## TiCu3Al2 intermetallic (P6_3/mmc)
PET-OMAD-S (machine-learned potential) results
enthalpy of formation: -0.3 eV per atom

## La5Ga2 (Ibam)
DFT (PBEsol) results
enthalpy of formation: -0.3 eV per atom

## Mg4ZnS3Se2 (Cm)
DFT-LDA results
remark: doubtful: it includes the strain energy of another functional's geometry
enthalpy of formation: -1.2 eV per atom

## Sc2Ir intermetallic (Fd-3m)
vdW-DF-cx results
remark: doubtful: it includes the strain energy of another functional's geometry
enthalpy of formation: -0.8 eV per atom

## InGaNAs (R3m)
PET-OMat-S (machine-learned potential) results
enthalpy of formation: 0.0 eV per atom

## Sr2Ti2AsSbOF2 (I4mm)
DFT (r2SCAN) results
enthalpy of formation: -2.6 eV per atom

## InAl2Ga2BP6 (Cm)
LAK results
remark: doubtful: it includes the strain energy of another functional's geometry
enthalpy of formation: -0.4 eV per atom

## MgScAu2 intermetallic (Fm-3m)
PET-OMat-S (machine-learned potential) results
enthalpy of formation: -0.8 eV per atom

## CsTl2NbSe4 (cesium thallium niobium selenide) (I-42m)
DFT (r2SCAN) results
enthalpy of formation: -0.9 eV per atom

## Sc2InGa4AlAs8 (Pm)
DFT (r2SCAN) results
enthalpy of formation: -0.6 eV per atom

## BaZnO2 (barium zinc oxide) (Pna2_1)
r²SCAN+D3(BJ) results
enthalpy of formation: -2.2 eV per atom

## Si7Ge (Cm)
RPA@r²SCAN results
enthalpy of formation: 0.0 eV per atom